Ag₃PSe₄ (space group Pmn2₁, No. 31) | HSE06 | calculated Eg^dir 1.54 eV
Ba2SiSe3S (space group P21/m) | HSE06 | calculated Eg^dir 3.38 eV
Sr₂Si₅N₈ (space group Pmn2₁, No. 31) | HSE06 | calculated Eg^dir 4.50 eV; vs measured: optical gap = 4.4 eV (approximate, reflection spectrum)
C₅H₈S₂ (space group P2₁/c, No. 14) | r2SCAN+D4 | calculated Eg^dir 3.96 eV